DFT results

gaseous PtMe(cod) (name: (1,5-cyclooctadiene)(methyl)platinum) was studied in binary-encounter-Bethe (BEB) theory on Hartree-Fock orbitals with an ωB97M-V threshold (remark: not checked against measurements; Hartree-Fock's electronic state may differ from DFT's), where its total electron impact ionisation cross-section at 8 eV equals 0.341 Å², its total electron impact ionisation cross-section at 10 eV equals 0.854 Å², its total electron impact ionisation cross-section at 12 eV equals 2.03 Å², its total electron impact ionisation cross-section at 15 eV equals 4.82 Å², its total electron impact ionisation cross-section at 20 eV equals 10.7 Å² and its total electron impact ionisation cross-section at 30 eV equals 19.5 Å².
gaseous Mo(NtBu)(NH2)2 (name: diamido(tert-butylimido)molybdenum) was studied in binary-encounter-Bethe (BEB) theory on Hartree-Fock orbitals with an ωB97M-V threshold (remark: not checked against measurements; Hartree-Fock's electronic state may differ from DFT's; a ground state's spin is unsure), where its total electron impact ionisation cross-section at 8 eV equals 0.613 Å², its total electron impact ionisation cross-section at 10 eV equals 1.23 Å², its total electron impact ionisation cross-section at 12 eV equals 2.27 Å², its total electron impact ionisation cross-section at 15 eV equals 4.48 Å², its total electron impact ionisation cross-section at 20 eV equals 9.33 Å² and its total electron impact ionisation cross-section at 30 eV equals 16.4 Å².
Within binary-encounter-Bethe (BEB) theory on Hartree-Fock orbitals with an ωB97M-V threshold, gaseous Co(C2Me2)(CO)(NO) (name: (2-butyne)(carbonyl)(nitrosyl)cobalt) (remark: not checked against measurements; its ionization threshold is unsure; Hartree-Fock's electronic state may differ from DFT's; spin-contaminated) is found to have a total electron impact ionisation cross-section at 8 eV of 0.0541 Å², a total electron impact ionisation cross-section at 10 eV of 0.279 Å², a total electron impact ionisation cross-section at 12 eV of 0.868 Å², a total electron impact ionisation cross-section at 15 eV of 1.99 Å², a total electron impact ionisation cross-section at 20 eV of 4.67 Å² and a total electron impact ionisation cross-section at 30 eV of 9.72 Å².
gaseous Sn(hmds)2 (name: bis(bis(trimethylsilyl)amido)tin) was studied in binary-encounter-Bethe (BEB) theory on Hartree-Fock orbitals with an ωB97M-V threshold (remark: not checked against measurements), where its total electron impact ionisation cross-section at 8 eV equals 0.0383 Å², its total electron impact ionisation cross-section at 10 eV equals 0.591 Å², its total electron impact ionisation cross-section at 12 eV equals 1.87 Å², its total electron impact ionisation cross-section at 15 eV equals 6.28 Å², its total electron impact ionisation cross-section at 20 eV equals 19.1 Å² and its total electron impact ionisation cross-section at 30 eV equals 37.0 Å².
gaseous HfCp2H (name: bis(cyclopentadienyl)hydridohafnium) was studied in binary-encounter-Bethe (BEB) theory on Hartree-Fock orbitals with an ωB97M-V threshold (remark: not checked against measurements; Hartree-Fock's electronic state may differ from DFT's), where its total electron impact ionisation cross-section at 8 eV equals 0.630 Å², its total electron impact ionisation cross-section at 10 eV equals 1.53 Å², its total electron impact ionisation cross-section at 12 eV equals 3.61 Å², its total electron impact ionisation cross-section at 15 eV equals 6.42 Å², its total electron impact ionisation cross-section at 20 eV equals 11.9 Å² and its total electron impact ionisation cross-section at 30 eV equals 19.7 Å².
Within binary-encounter-Bethe (BEB) theory on Hartree-Fock orbitals with an ωB97M-V threshold, gaseous InMe(OSiH3) (name: methyl(siloxo)indium) (remark: not checked against measurements) is found to have a total electron impact ionisation cross-section at 8 eV of 0.0177 Å², a total electron impact ionisation cross-section at 10 eV of 0.298 Å², a total electron impact ionisation cross-section at 12 eV of 0.718 Å², a total electron impact ionisation cross-section at 15 eV of 1.97 Å², a total electron impact ionisation cross-section at 20 eV of 4.70 Å² and a total electron impact ionisation cross-section at 30 eV of 8.46 Å².
Within binary-encounter-Bethe (BEB) theory on Hartree-Fock orbitals with an ωB97M-V threshold, gaseous IrCp(CNMe) (name: (cyclopentadienyl)(methyl isocyanide)iridium) (remark: not checked against measurements; Hartree-Fock's electronic state may differ from DFT's; a ground state's spin is unsure) is found to have a total electron impact ionisation cross-section at 8 eV of 0.547 Å², a total electron impact ionisation cross-section at 10 eV of 1.52 Å², a total electron impact ionisation cross-section at 12 eV of 3.06 Å², a total electron impact ionisation cross-section at 15 eV of 5.49 Å², a total electron impact ionisation cross-section at 20 eV of 10.1 Å² and a total electron impact ionisation cross-section at 30 eV of 17.1 Å².
gaseous SnH2(NCMe) (name: (acetonitrile)dihydridotin) was studied in binary-encounter-Bethe (BEB) theory on Hartree-Fock orbitals with an ωB97M-V threshold (remark: not checked against measurements), where its total electron impact ionisation cross-section at 8 eV equals 0.238 Å², its total electron impact ionisation cross-section at 10 eV equals 1.20 Å², its total electron impact ionisation cross-section at 12 eV equals 2.36 Å², its total electron impact ionisation cross-section at 15 eV equals 3.87 Å², its total electron impact ionisation cross-section at 20 eV equals 6.29 Å² and its total electron impact ionisation cross-section at 30 eV equals 9.49 Å².
gaseous Sr(C5Me5) (name: (pentamethylcyclopentadienyl)strontium) was studied in binary-encounter-Bethe (BEB) theory on Hartree-Fock orbitals with an ωB97M-V threshold (remark: not checked against measurements), where its total electron impact ionisation cross-section at 8 eV equals 3.92 Å², its total electron impact ionisation cross-section at 10 eV equals 6.16 Å², its total electron impact ionisation cross-section at 12 eV equals 7.78 Å², its total electron impact ionisation cross-section at 15 eV equals 10.2 Å², its total electron impact ionisation cross-section at 20 eV equals 15.8 Å² and its total electron impact ionisation cross-section at 30 eV equals 23.3 Å².
Within binary-encounter-Bethe (BEB) theory on Hartree-Fock orbitals with an ωB97M-V threshold, gaseous Au(CO) (name: carbonylgold) (remark: not checked against measurements; Hartree-Fock's electronic state may differ from DFT's) is found to have a total electron impact ionisation cross-section at 8 eV of 0.0526 Å², a total electron impact ionisation cross-section at 10 eV of 0.397 Å², a total electron impact ionisation cross-section at 12 eV of 0.717 Å², a total electron impact ionisation cross-section at 15 eV of 1.59 Å², a total electron impact ionisation cross-section at 20 eV of 3.18 Å² and a total electron impact ionisation cross-section at 30 eV of 5.66 Å².
Within binary-encounter-Bethe (BEB) theory on Hartree-Fock orbitals with an ωB97M-V threshold, gaseous MoO(OH) (name: hydroxooxomolybdenum) (remark: not checked against measurements; Hartree-Fock's electronic state may differ from DFT's) is found to have a total electron impact ionisation cross-section at 8 eV of 0.000904 Å², a total electron impact ionisation cross-section at 10 eV of 0.240 Å², a total electron impact ionisation cross-section at 12 eV of 0.511 Å², a total electron impact ionisation cross-section at 15 eV of 1.14 Å², a total electron impact ionisation cross-section at 20 eV of 2.73 Å² and a total electron impact ionisation cross-section at 30 eV of 4.96 Å².
gaseous Mn(OH) (name: hydroxomanganese) was studied in binary-encounter-Bethe (BEB) theory on Hartree-Fock orbitals with an ωB97M-V threshold (remark: not checked against measurements; Hartree-Fock's electronic state may differ from DFT's), where its total electron impact ionisation cross-section at 8 eV equals 0.102 Å², its total electron impact ionisation cross-section at 10 eV equals 0.506 Å², its total electron impact ionisation cross-section at 12 eV equals 0.874 Å², its total electron impact ionisation cross-section at 15 eV equals 1.62 Å², its total electron impact ionisation cross-section at 20 eV equals 2.70 Å² and its total electron impact ionisation cross-section at 30 eV equals 4.14 Å².